Task: estimate the GGA-PBEsol result for SeSn₂ in P6₃/mmc, #194 (remark: doubtful).
Answer: DOS within ~0.2 eV of EF 0.398 states/eV per atom

Q: What does WC give for Nb3Co in Pm-3n?
A: The DOS within ~0.2 eV of EF is 0.872 states/eV per atom.

Q: What does r2SCAN+SOC give for AgSbSn in I4mm, #107?
A: The DOS within ~0.2 eV of EF is 0.456 states/eV per atom.

Task: estimate the DFT-LDA result for MgMn₃Se₂Te₂ in P3m1, #156 (pressurized to 8 GPa).
Answer: DOS within ~0.2 eV of EF 0.891 states/eV per atom, spin polarisation near the Fermi level 2.92 % and highest spin magnetic moment among all atomic sites 2.200 Bohr magnetons